Computed values

Crystal & Space group & Functional & Result \\
\hline
Sr$_{3}$BiGaO$_{6}$ & P2$_{1}$/c, No. 14 & r2SCAN & nearest-neighbour bond length d(Ga–O) 1.90 Å; nearest-neighbour bond length d(Bi–O) 2.08 Å; nearest-neighbour bond length d(Sr–O) 2.37 Å \\
Nb$_{3}$WRe & Cmcm, No. 63 & r2SCAN & 450 nm reflectance 57 %; 550 nm reflectance 58 %; 633 nm reflectance 61 %; 650 nm reflectance 61 % \\